Computed values

a learned potential (on structures that it relaxed and DFT didn't) gives orthorhombic nickel(II) aluminate (space group No. 74) (ion: Cu, by: interstitial, directions: 1) a copper interstitial migration energy along the most favorable pathway (machine-learning potential) of 0.944 eV. a learned potential (on structures that it relaxed and DFT didn't) predicts that trigonal LaFeTeO6 (space group No. 163) (ion: Cu, by: interstitial, directions: 1) has a copper interstitial migration energy along the most favorable pathway (machine-learning potential) of 0.152 eV.